Computed values

Compound  Theory  Ru-I distance (new bond in the first product) [Å]  Ru-I Mayer bond order (new bond in the first product)  Hirshfeld charge on the Ru in the first product [e]  Al-C distance (new bond in the second product) [Å]  Al-C Mayer bond order (new bond in the second product)  Hirshfeld charge on the Al in the second product [e]
gas-phase ligand exchange Ru(C2H5)Cp(CO)2 + AlI3 → RuCpI(CO)2 + Al(C2H5)I2  ωB97X-D3(BJ)  2.65  0.92  0.29  1.94  1.09  0.43